Computed values

Within r2SCAN, Zr diffusion along the coincidence interface of Ru(0001) with Ti-terminated TiN(111) (matched at 16:13 surface cells, rotated by 13.9°, TiN strained by 0.3% and 0.3%) (remark: this method missed its lab check; an idealized interface) is found to have an energy of the substitutional Zr above the most stable state of Zr there of 0.00 eV and an energy of the pair of substitutional Zr and a vacancy on Ru sites above the most stable state of Zr there of 1.28 eV.